Calculated properties

formula  symmetry  system  theory  result
SrWBS₅  C2/m  -  DFT-r2SCAN  formation energy -0.93 eV per atom
ordered GaSb₀.₅As₁.₅  R3m  spin polarisation off  r2SCAN+rVV10  calculated band gap 0.11 eV
Si₃PCl  Pmn2₁  -  r2SCAN+rVV10  formation energy -0.40 eV per atom
K₂ReCl₂F₄  Cmc2₁  -  DFT-r2SCAN  largest atomic moment 1.43 μB; magnetisation 0.00 T; lead of parallel spins over the best other order -1 meV per magnetic atom
VP  I4₁md  (103) face, terminated at a different atomic plane  DFT-r2SCAN  surface energy 2.20 J/m²
MnFeHfN3  Cmc21  -  DFT-r2SCAN  largest atomic moment 3.43 μB; magnetisation 0.00 T
AlGe₃N₅  C2/m  -  DFT-r2SCAN  volume 12.9 Å³ per atom
Ni₂TiS₄  Imma  -  DFT-r2SCAN  density 4.16 g/cm³; energy above competing phases 39 meV/atom; cohesive energy 4.55 eV/atom; states at Fermi level 0.32 per eV per atom
Cu₂Sn₂O₅  P1̄  -  r2SCAN+rVV10  density 5.87 g/cm³; energy above competing phases 170 meV/atom; cohesive energy 4.58 eV/atom
Fe₂MoO₆  C2  -  r2SCAN+U  density 3.54 g/cm³; energy above competing phases 163 meV/atom
ZrMo₂O₆  P4₂/mnm  -  DFT-r2SCAN  largest atomic moment 1.12 μB; magnetisation 0.44 T; size of the spin polarisation at Fermi level 100 %; lead of parallel spins over the best other order 31 meV per magnetic atom
NiTi₂N₃  C2/m  double counting: fixed, bands: pbesol, kelvin: 600  PBEsol+DMFT at 600 K with a fixed double counting, paramagnetic  paramagnet's gap by DMFT 0.0 eV; mass enhancement by DMFT 4.87; electronic heat capacity coefficient γ by DMFT, per formula unit 58.9 mJ/(mol K²); paramagnet's largest lasting local moment along one axis by DMFT 0.79 μB; largest instantaneous local moment along one axis by DMFT 1.35 μB